CuInW2O8 in P2, +1% uniaxial strain along [001]; GGA-PBE (remark: doubtful); hole effective mass (harmonic mean over directions): 2.814 m₀
α-Si3N4 in P31c, +1.5% uniaxial strain along [1-100]; GFN1-xTB (tight binding) (remark: doubtful); hole effective mass (harmonic mean over directions): 2.364 m₀
Cs2 I6 In1 K1 in Fm3̄m, no. 225, +1.2% biaxial strain in the (001) plane; GGA-PBEsol (remark: doubtful); hole effective mass (harmonic mean over directions): 1.137 m₀
La2 Lu1 O6 Y1 in P3m1, no. 156, +0.5% uniaxial strain along [11-20]; revPBE (remark: doubtful); hole effective mass (harmonic mean over directions): 3.760 m₀
Ge1 Si14 Sn1 in P4̄2m, no. 111; GLLB-SC; hole effective mass (harmonic mean over directions): 0.224 m₀
Bi1 Hf2 K1 O6 in Pmm2, no. 25; r2SCAN+rVV10 (remark: doubtful); hole effective mass (harmonic mean over directions): 1.721 m₀
Bi1 Sb1 Te3 in C2, no. 5; GGA-PBE; hole effective mass (harmonic mean over directions): 0.522 m₀; vs experiment: Bi1 Sb1 Te3 (R-3m): hole mass = 0.14 m_e (single crystal, cyclotron mass, field normal to sample surface, p-type metallic sample, Shubnikov-de Haas oscillations)
O6 Si2 Ti1 in C2, no. 5, +1% biaxial strain in the (100) plane, other dimensions held; GGA-PBEsol; hole effective mass (harmonic mean over directions): 2.648 m₀; strain energy per atom: 0.052 meV/atom; average of the two in-plane principal stresses (tension taken as positive): 0.440 GPa
Ca1 Hf1 Na1 Nb1 O6 in F4̄3m, no. 216; DFT-LDA (remark: doubtful); hole effective mass (harmonic mean over directions): 1.432 m₀
Mg3 S1 Se2 in I4̄m2, no. 119; GGA-PBE (remark: doubtful); hole effective mass (harmonic mean over directions): 0.618 m₀
S1 Se1 Sn1, two-dimensional crystal; MS2; hole effective mass (harmonic mean over directions): 0.391 m₀
Ge1 O16 Ti1 Zr6 in C2, no. 5, -1.2% biaxial strain in the (001) plane; r2SCAN meta-GGA; hole effective mass (harmonic mean over directions): 2.426 m₀; strain energy per atom: 2.623 meV/atom; average of the two in-plane principal stresses (tension taken as positive): -3.018 GPa